Simulation summary

r2SCAN+rVV10 with HSE06 band edges gives Cl on O's site in alpha-V2O5 (Pmmn) (site 4e at 0.25 0.1 0.49) (remark: further charges may be stable) a donor level (1+/0) above Ev of 2.75 eV and a donor level (1+/0) below Ec of 0.51 eV.

r2SCAN meta-GGA gives a (0 1 0)-oriented Zn10LaSr surface (Pmmm) (SrZn3 termination above 2 Zn) a work function φ of 3.13 eV.

r2SCAN meta-GGA predicts that a (0 1 1)-oriented Ga2GeO5 surface (Pnnm) (O termination above GaO2) has an energy of filled surface states above the top of the valence band of 0.43 eV and a directionally averaged tensile surface stress of -0.7 N/m.

r2SCAN with HSE06 band edges predicts that Mn_Al in beta-Al2Ca3N4 has a ZPL position for electron capture by a center of charge +1 of 2.06 eV, a reorganization energy for electron capture by the q = +1 defect of 0.79 eV, an average phonon energy for electron capture in charge state +1 of 71 meV, a Huang–Rhys factor S (lower bound, electron capture, q = +1) of 11.1, a classical electron capture barrier for charge state +1 of 0.51 eV and a PL peak position for radiative electron capture by the +1 charge state of 1.27 eV.

r2SCAN+rVV10 gives a chemically disordered alloy of HgxCd1−xTe (x = 0.486) (F-43m) an alloy formation energy relative to the end members of 3.8 meV/atom, a mixing enthalpy interaction parameter of 0.030 eV per shared site, a density of 6.77 g cm⁻³ and a volume expansion relative to Vegard's rule of -0.1 %.

r2SCAN with HSE06 band edges predicts that O vacancy in inverse spinel Zn2SnO4 (Imma) (site 8h at 0 0.02 0.23) (remark: further charges may be stable) has a double donor level (2+/1+) above Ev of 1.94 eV, a double donor level (2+/1+) below Ec of 0.88 eV, a donor level (1+/0) above Ev of 2.05 eV and a donor level (1+/0) below Ec of 0.76 eV.

r2SCAN meta-GGA predicts that a neutral Si vacancy in X2-Y2SiO5 (C2/c) (Si-rich) has an E_form of 13.48 eV.

r2SCAN+U gives a (0 0 1)-oriented FeK3O3 surface (C2/m) (half a plane of K termination above K) (remark: The ionisation energy lies outside the usual range, so it may be wrong) an out-of-plane displacement of outer potassium atoms (positive away from the slab centre) of -0.40 Å.